Simulation summary

Si replacing As (Si_As) in As3 C1 S3 Sc8 (space group #166) (on 1 of 6 sublattice sites) was studied in HISS, where its density of states N(E) averaged over approximately E_F ± 0.4 eV equals 0.395 states/eV per atom.
As2 Br6 La6 Sb1 (space group #162) was studied in optB88-vdW, where its density of states N(E) averaged over approximately E_F ± 0.4 eV equals 0.391 states/eV per atom.